First-principles data

Crystal & Symmetry & Theory & Result \\
\hline
intermetallic TcRh2 & P63/mmc & GGA-PBEsol & phonon-limited resistivity at 300 K along the best direction 7.88 μΩ cm; ratio of the highest to the lowest resistivity by direction 3.28; phonon-limited resistivity at 77 K by Ziman's formula 1.20 μΩ cm; rise of the phonon-limited resistivity with temperature at 300 K 0.376 % per K; Drude lifetime of the electrons at 300 K 8.7 fs; plasma energy in PBEsol 7.39 eV \\
intermetallic LiCa2Pt2 & Immm & GGA-PBEsol & phonon-limited resistivity at 300 K along the best direction 4.80 μΩ cm; ratio of the highest to the lowest resistivity by direction 2.35; phonon-limited resistivity at 77 K by Ziman's formula 1.39 μΩ cm; rise of the phonon-limited resistivity with temperature at 300 K 0.36 % per K; Drude lifetime of the electrons at 300 K 27.8 fs; plasma energy in PBEsol 4.83 eV \\
Th2As3S & P4mm & GGA-PBEsol & phonon-limited resistivity at 300 K along the best direction 25.97 μΩ cm; ratio of the highest to the lowest resistivity by direction 17.25; phonon-limited resistivity at 77 K by Ziman's formula 8.00 μΩ cm; rise of the phonon-limited resistivity with temperature at 300 K 0.34 % per K; Drude lifetime of the electrons at 300 K 4.8 fs; plasma energy in PBEsol 5.21 eV \\
lanthanum iridium carbide (LaIrC) & P42/mmc & GGA-PBEsol & phonon-limited resistivity at 300 K along the best direction 9.86 μΩ cm; ratio of the highest to the lowest resistivity by direction 3.52; phonon-limited resistivity at 77 K by Ziman's formula 2.55 μΩ cm; rise of the phonon-limited resistivity with temperature at 300 K 0.38 % per K; Drude lifetime of the electrons at 300 K 15.2 fs; plasma energy in PBEsol 4.98 eV \\
thorium iridium germanide (ThIrGe) & P-62m & GGA-PBEsol & phonon-limited resistivity at 300 K along the best direction 31.91 μΩ cm; ratio of the highest to the lowest resistivity by direction 1.78; phonon-limited resistivity at 77 K by Ziman's formula 9.37 μΩ cm; rise of the phonon-limited resistivity with temperature at 300 K 0.344 % per K; Drude lifetime of the electrons at 300 K 20.6 fs; plasma energy in PBEsol 2.30 eV \\
ε-Ti2N & P42/mnm & GGA-PBEsol & phonon-limited resistivity at 300 K along the best direction 11.98 μΩ cm; ratio of the highest to the lowest resistivity by direction 2.63; phonon-limited resistivity at 77 K by Ziman's formula 1.32 μΩ cm; rise of the phonon-limited resistivity with temperature at 300 K 0.45 % per K; Drude lifetime of the electrons at 300 K 15.6 fs; plasma energy in PBEsol 3.92 eV \\
rock-salt ThC & Fm-3m & GGA-PBEsol & phonon-limited resistivity at 300 K along the best direction 34.19 μΩ cm; ratio of the highest to the lowest resistivity by direction 1.00; phonon-limited resistivity at 77 K by Ziman's formula 2.75 μΩ cm; rise of the phonon-limited resistivity with temperature at 300 K 0.41 % per K; Drude lifetime of the electrons at 300 K 8.2 fs; plasma energy in PBEsol 4.17 eV \\
CsPd5TlTe2 & P4/mmm & r²SCAN & phonon-limited resistivity at 300 K along the best direction 26.07 μΩ cm; ratio of the highest to the lowest resistivity by direction 152.08; phonon-limited resistivity at 77 K by Ziman's formula in r2SCAN 7.88 μΩ cm; rise of the phonon-limited resistivity with temperature at 300 K in r2SCAN 0.346 % per K; Drude lifetime of the electrons at 300 K in r2SCAN 12.9 fs; plasma energy in r2SCAN 3.12 eV \\
cesium cadmium antimonide (CsCd2Sb2) & I4/mmm & GGA-PBEsol & phonon-limited resistivity at 300 K along the best direction 42.96 μΩ cm; ratio of the highest to the lowest resistivity by direction 8.00; phonon-limited resistivity at 77 K by Ziman's formula 14.42 μΩ cm; rise of the phonon-limited resistivity with temperature at 300 K 0.34 % per K; Drude lifetime of the electrons at 300 K 8.2 fs; plasma energy in PBEsol 3.14 eV \\
AuTh2N2 & I4/mmm & GGA-PBEsol & phonon-limited resistivity at 300 K along the best direction 16.47 μΩ cm; ratio of the highest to the lowest resistivity by direction 10.53; phonon-limited resistivity at 77 K by Ziman's formula 5.16 μΩ cm; rise of the phonon-limited resistivity with temperature at 300 K 0.36 % per K; Drude lifetime of the electrons at 300 K 18.3 fs; plasma energy in PBEsol 3.37 eV \\
intermetallic ThPt & Cmcm & GGA-PBEsol & phonon-limited resistivity at 300 K along the best direction 15.62 μΩ cm; ratio of the highest to the lowest resistivity by direction 1.03; phonon-limited resistivity at 77 K by Ziman's formula 3.51 μΩ cm; rise of the phonon-limited resistivity with temperature at 300 K 0.34 % per K; Drude lifetime of the electrons at 300 K 12.2 fs; plasma energy in PBEsol 5.03 eV \\
yttrium ruthenium germanide (YRu2Ge2) & I4/mmm & GGA-PBEsol & phonon-limited resistivity at 300 K along the best direction 14.32 μΩ cm; ratio of the highest to the lowest resistivity by direction 1.96; phonon-limited resistivity at 77 K by Ziman's formula 3.59 μΩ cm; rise of the phonon-limited resistivity with temperature at 300 K 0.36 % per K; Drude lifetime of the electrons at 300 K 11.6 fs; plasma energy in PBEsol 4.46 eV \\
magnesium boride (MgB) & P63/mmc & GGA-PBEsol & phonon-limited resistivity at 300 K along the best direction 5.67 μΩ cm; ratio of the highest to the lowest resistivity by direction 1.91; resistivity at 300 K of a square wire 8 nm wide 19.1 μΩ cm; product of density and phonon-limited resistivity at 300 K 15.6 μΩ cm g/cm³ \\
Li2ZnSi & P63/mmc & GGA-PBEsol & phonon-limited resistivity at 300 K along the best direction 12.25 μΩ cm; ratio of the highest to the lowest resistivity by direction 4.82; phonon-limited resistivity at 77 K by Ziman's formula 1.87 μΩ cm; rise of the phonon-limited resistivity with temperature at 300 K 0.40 % per K; Drude lifetime of the electrons at 300 K 27.3 fs; plasma energy in PBEsol 3.28 eV \\
intermetallic Sc2TcAg2 & I4/mmm & r²SCAN & phonon-limited resistivity at 300 K along the best direction 10.80 μΩ cm; ratio of the highest to the lowest resistivity by direction 5.14; phonon-limited resistivity at 77 K by Ziman's formula in r2SCAN 3.86 μΩ cm; rise of the phonon-limited resistivity with temperature at 300 K in r2SCAN 0.36 % per K; Drude lifetime of the electrons at 300 K in r2SCAN 11.6 fs; plasma energy in r2SCAN 4.26 eV \\
yttrium copper silicide (YCu2Si2) & I4/mmm & GGA-PBEsol & phonon-limited resistivity at 300 K along the best direction 8.70 μΩ cm; ratio of the highest to the lowest resistivity by direction 1.09; resistivity at 300 K of a square wire 8 nm wide 25.5 μΩ cm \\
yttrium nickel phosphide (YNi2P2) & I4/mmm & r²SCAN & phonon-limited resistivity at 300 K along the best direction 13.40 μΩ cm; ratio of the highest to the lowest resistivity by direction 1.54; phonon-limited resistivity at 77 K by Ziman's formula in r2SCAN 2.21 μΩ cm; rise of the phonon-limited resistivity with temperature at 300 K in r2SCAN 0.38 % per K; Drude lifetime of the electrons at 300 K in r2SCAN 15.6 fs; plasma energy in r2SCAN 4.23 eV \\
lithium platinum hydride (Li2PtH3) & Immm & r²SCAN & phonon-limited resistivity at 300 K along the best direction 4.63 μΩ cm; ratio of the highest to the lowest resistivity by direction 118.24; phonon-limited resistivity at 77 K by Ziman's formula in r2SCAN 1.01 μΩ cm; rise of the phonon-limited resistivity with temperature at 300 K in r2SCAN 0.523 % per K; Drude lifetime of the electrons at 300 K in r2SCAN 17.3 fs; plasma energy in r2SCAN 5.82 eV \\
scandium cobalt aluminum silicide (ScCoAl4Si) & P4/mmm & GGA-PBEsol & phonon-limited resistivity at 300 K along the best direction 9.64 μΩ cm; ratio of the highest to the lowest resistivity by direction 3.85; phonon-limited resistivity at 77 K by Ziman's formula 1.39 μΩ cm; rise of the phonon-limited resistivity with temperature at 300 K 0.39 % per K; Drude lifetime of the electrons at 300 K 17.0 fs; plasma energy in PBEsol 4.74 eV \\
AcAlSi & I41md & GGA-PBEsol & phonon-limited resistivity at 300 K along the best direction 33.36 μΩ cm; ratio of the highest to the lowest resistivity by direction 1.37; phonon-limited resistivity at 77 K by Ziman's formula 4.95 μΩ cm; rise of the phonon-limited resistivity with temperature at 300 K 0.38 % per K; Drude lifetime of the electrons at 300 K 44.5 fs; plasma energy in PBEsol 1.73 eV \\
intermetallic LuNiCdIn4 & P4/mmm & r²SCAN & phonon-limited resistivity at 300 K along the best direction 9.91 μΩ cm; ratio of the highest to the lowest resistivity by direction 1.90; phonon-limited resistivity at 77 K by Ziman's formula in r2SCAN 2.32 μΩ cm; rise of the phonon-limited resistivity with temperature at 300 K in r2SCAN 0.35 % per K; Drude lifetime of the electrons at 300 K in r2SCAN 15.5 fs; plasma energy in r2SCAN 5.17 eV \\
intermetallic BaZnGaPb2 & I4mm & r²SCAN & phonon-limited resistivity at 300 K along the best direction 10.64 μΩ cm; ratio of the highest to the lowest resistivity by direction 9.09; phonon-limited resistivity at 77 K by Ziman's formula in r2SCAN 3.31 μΩ cm; rise of the phonon-limited resistivity with temperature at 300 K in r2SCAN 0.342 % per K; Drude lifetime of the electrons at 300 K in r2SCAN 10.8 fs; plasma energy in r2SCAN 5.47 eV \\
B19 AuCd & Pmma & GGA-PBEsol & phonon-limited resistivity at 300 K along the best direction 5.55 μΩ cm; ratio of the highest to the lowest resistivity by direction 1.21; phonon-limited resistivity at 77 K by Ziman's formula 1.45 μΩ cm; rise of the phonon-limited resistivity with temperature at 300 K 0.34 % per K; Drude lifetime of the electrons at 300 K 10.1 fs; plasma energy in PBEsol 8.79 eV \\
Hf2TlC MAX phase & - & GGA-PBEsol & phonon-limited resistivity at 300 K along the best direction 8.31 μΩ cm; ratio of the highest to the lowest resistivity by direction 5.90; phonon-limited resistivity at 77 K by Ziman's formula 1.87 μΩ cm; rise of the phonon-limited resistivity with temperature at 300 K 0.38 % per K; Drude lifetime of the electrons at 300 K 25.6 fs; plasma energy in PBEsol 4.08 eV \\